Simulation summary

With DFT (r2SCAN), we obtain for Ir2RuNb3 in Cmmm a mean Bader atomic volume of niobium of 12.9 Å³, a mean Bader atomic volume of ruthenium of 17.2 Å³ and a mean Bader atomic volume of iridium of 19.6 Å³.

With r2SCAN+rVV10, we obtain for SmSI in R-3m a mean Bader atomic volume of samarium of 18.6 Å³, a mean Bader atomic volume of sulfur of 28.8 Å³ and a mean Bader atomic volume of iodine of 50.1 Å³.

With DFT (r2SCAN), we obtain for Mn8CrZr3 in P1 a mean Bader atomic volume of zirconium of 16.0 Å³, a mean Bader atomic volume of chromium of 15.8 Å³ and a mean Bader atomic volume of manganese of 16.3 Å³.

Calculations on SnYBa2O6 in Fm-3m with DFT (r2SCAN) yield a mean Bader atomic volume of barium of 23.6 Å³, a mean Bader atomic volume of yttrium of 11.7 Å³, a mean Bader atomic volume of tin of 9.5 Å³ and a mean Bader atomic volume of oxygen of 14.6 Å³.

Calculations on AuYCaSe3 in Cmcm with DFT (r2SCAN) yield a mean Bader atomic volume of calcium of 14.5 Å³, a mean Bader atomic volume of yttrium of 15.0 Å³, a mean Bader atomic volume of gold of 23.5 Å³ and a mean Bader atomic volume of selenium of 30.9 Å³.

Calculations on FrF4 in P21/c with DFT (r2SCAN) yield a mean Bader atomic volume of francium of 40.9 Å³ and a mean Bader atomic volume of fluorine of 15.3 Å³.

With r2SCAN+rVV10, we obtain for SnRbSb in R3m a mean Bader atomic volume of rubidium of 31.6 Å³, a mean Bader atomic volume of tin of 39.2 Å³ and a mean Bader atomic volume of antimony of 44.3 Å³.

With DFT (r2SCAN), we obtain for PtCaO3 in R-3 a mean Bader atomic volume of calcium of 11.7 Å³, a mean Bader atomic volume of platinum of 13.1 Å³ and a mean Bader atomic volume of oxygen of 13.0 Å³.

Calculations on Al2PtIrFe2Mn2 in P-4m2 with DFT (r2SCAN) yield a mean Bader atomic volume of manganese of 10.6 Å³, a mean Bader atomic volume of iron of 13.2 Å³, a mean Bader atomic volume of iridium of 24.6 Å³, a mean Bader atomic volume of platinum of 24.2 Å³ and a mean Bader atomic volume of aluminum of 6.0 Å³.

With DFT (r2SCAN), we obtain for AuFeO in Cm a mean Bader atomic volume of iron of 9.7 Å³, a mean Bader atomic volume of gold of 20.3 Å³ and a mean Bader atomic volume of oxygen of 12.3 Å³.

Calculations on C5H11F3N2 in P-1 with r2SCAN+rVV10 yield a mean Bader atomic volume of carbon of 9.4 Å³, a mean Bader atomic volume of hydrogen of 4.6 Å³, a mean Bader atomic volume of nitrogen of 10.8 Å³ and a mean Bader atomic volume of fluorine of 17.3 Å³.

With r2SCAN+rVV10, we obtain for La5Se7 in C2/m a mean Bader atomic volume of lanthanum of 22.5 Å³ and a mean Bader atomic volume of selenium of 35.3 Å³.

With DFT (r2SCAN), we obtain for TlAcSe2O8 in C2/m a mean Bader atomic volume of thallium of 31.1 Å³, a mean Bader atomic volume of actinium of 23.0 Å³, a mean Bader atomic volume of selenium of 8.6 Å³ and a mean Bader atomic volume of oxygen of 17.7 Å³.

With DFT (r2SCAN), we obtain for GaInS2 in I4/mcm a mean Bader atomic volume of indium of 24.8 Å³, a mean Bader atomic volume of gallium of 12.4 Å³ and a mean Bader atomic volume of sulfur of 28.3 Å³.

Calculations on Y2Pt2Si in C2/c with DFT (r2SCAN) yield a mean Bader atomic volume of yttrium of 15.2 Å³, a mean Bader atomic volume of platinum of 25.2 Å³ and a mean Bader atomic volume of silicon of 19.1 Å³.

With r2SCAN+U, we obtain for Mo3SrBa4O12 in Immm a mean Bader atomic volume of barium of 22.7 Å³, a mean Bader atomic volume of strontium of 13.9 Å³, a mean Bader atomic volume of molybdenum of 9.8 Å³ and a mean Bader atomic volume of oxygen of 13.3 Å³.